Simulation summary

a-In–Ga–Zn–O with cation ratio In:Ga:Zn = 3:1:2, O atom (bonded to 2 In and 2 Zn at 2.01 to 2.31 Å), sample 6, generated by quenching, no defect introduced / DFT (r2SCAN) (remark: such values missed their lab check; a learned potential made the glass) / ¹⁷O QCC (C_Q) -2.51 MHz / asymmetry parameter η of the electric field gradient tensor 0.81
amorphous SiO2 with 4.1 OH per nm², reaction OH* + triazole → C2H2N3* + H2O (triazole = 1,2,4-triazole), 1.45 nm² cell / HSE06-D3(BJ)//r2SCAN+rVV10 (remark: not checked against measurements; one patch of a glass that a learned potential made; the slab has a lower form) / final-state energy with products adsorbed, relative to reactants at infinite separation -0.31 eV / reaction energy from the separated reactants to the separated products 0.43 eV / ΔEr for non-interacting reactants going to non-interacting products, with the surface annealed 0.24 eV / gaseous product desorption energy 0.73 eV
interstitial hydrogen in amorphous indium gallium oxide (In:Ga = 1:1), EF at CBM, ½H2 as reference state, 180-atom structure no. 3 / HSE06 (relaxed in HSE06) (remark: a learned potential made the glass; not checked against measurements) / formation energy E^f[X^q] of the lowest-energy site, q = +1 -1.07 eV / minimum E_form over sites (q = -1, non-hydride structures omitted at q = -1) 1.01 eV
Al + Zn system (two neutral atoms in free space), lowest electronic state found, unrestricted calculation / scalar-relativistic r2SCAN / S² expectation value at an internuclear distance of 1.8 Å 0.76 / S² expectation value at an internuclear distance of 2 Å 0.76 / S² expectation value at an internuclear distance of 2.2 Å 0.76 / S² expectation value at an internuclear distance of 2.4 Å 0.76
amorphous InGaZnO4, O atom (bonded to 1 In, 1 Ga and 2 Zn; to 1 In and 2 Zn without the defect; 3.94 Å from the defect) at interstitial H (charge -1; as a hydroxyl; nearest metals Ga at 2.5 Å, Ga at 2.5 Å, Ga at 2.8 Å, Ga at 2.9 Å and In at 3.0 Å) / DFT (r2SCAN) (remark: not checked against measurements; a learned potential made the glass; metals trap two of the electrons, and in HSE06 such forms are almost never as stable as charge +1; includes a lasting rearrangement of the glass; without the cell's charged background, about 0.2 eV higher per unit of positive charge; with the core hole its sign may differ) / O 1s binding energy shift in the initial-state approximation, relative to the O mean in the pristine film 0.07 eV / initial-state O 1s core-level binding energy shift relative to the same atom in the defect-free structure 0.58 eV
gas-phase dissociation W(OMe)⁻ → W + OCH3⁻ / ωB97M-V//ωB97X-D3(BJ) (remark: not checked against measurements; includes a large, rough spin-orbit shift; a ground state's spin is unsure) / ΔE of dissociation at 0 K 3.40 eV
gas-phase dissociative ionization e⁻ + AlMe2(NEt2) → AlMe(NEt2)⁺ + CH3 + 2 e⁻ / B2GP-PLYP-D3(BJ)//ωB97X-D3(BJ) (remark: not checked against measurements) / 0 K thermochemical threshold energy 9.23 eV
pristine ruthenium (0001) substrate, C atom (in CH3; bonded to 3 H, and to 3 Ru of the surface; one of 2 alike) of reacted GaMe3 (split into CH3Ga (on Ru) and 2 × CH3 (on Ru)), surface coverage 0.99 nm⁻² / r2SCAN ΔSCF on r2SCAN+rVV10 geometries (remark: its lab check passed, but had no case like this; other products may be lower) / carbon 1s electron binding energy below the Fermi level after calibration against a single experimental peak 284.15 eV
HfO2:Zr in the polar orthorhombic phase at 50% cation substitution, the dopants filling adjacent (100) cation planes in turn, Hf16Zr16O64 cell at its equilibrium lattice parameters / DFT-LDA (remark: not checked against measurements) / polycrystalline bulk modulus in the Hill approximation 232 GPa / modulus of rigidity (Hill average) 116 GPa
OH-terminated amorphous HfO2 (6.7 OH nm⁻²), reaction O-[C3H9Si]* + Hf(NEtMe)4 → O-Hf(NEtMe)3* + [C3H9Si]NEtMe (Hf(NEtMe)4 = tetrakis(ethylmethylamido)hafnium) at a full inhibitor layer of (dimethylamino)trimethylsilane (bound by SiMe3(NMe2) + H* → SiC3H9* + C2H7N; 2.5 per nm²), 1.19 nm² slab cell, gas phase at 10 Pa / transition-state theory on rev-vdW-DF2//r2SCAN+rVV10 (remark: not checked against measurements; one patch of a glass that a learned potential made; with estimated vibrations) / log₁₀ of the net reaction rate per surface site (s⁻¹) at 150 °C, side reactions ignored -34.3 / log₁₀ of the net reaction rate per surface site (s⁻¹) at 250 °C, side reactions ignored -28.5 / log₁₀ of the net reaction rate per surface site (s⁻¹) at 350 °C, side reactions ignored -24.6
β-Si3N4(0001) with 6.0 NH2 and 6.0 NH per nm², etch step (*N)SiF3 + H2O(g) + H2O(g) → *NH + H2O(g) + SiF3(OH)(g) (H2O breaking the last Si-N back bond, with a second H2O as the proton's relay; once the site has reacted with 2 HF; the site also has a dative bond), 1.50 nm² cell / r2SCAN+rVV10 (remark: other bonds change too; the reference surface relaxed to a lower form) / zero-point vibrational energy correction to the barrier from the adsorbed state -0.11 eV / ΔZPE of the transition state relative to the separated reactants 0.09 eV / zero-point energy correction to the reaction energy, from separated reactants to separated products 0.06 eV
adsorbate-free Ge-terminated Si(001) surface with 2×1 periodicity, reaction C (adatom) + Ge (top layer) → C (top layer) + Ge (adatom) (an adatom's exchange into the top layer), surface cell area 2.36 nm² / rev-vdW-DF2//r2SCAN+rVV10 (remark: not checked against measurements) / forward reaction barrier, Ea,fwd 0.84 eV / ΔE‡_rev 2.06 eV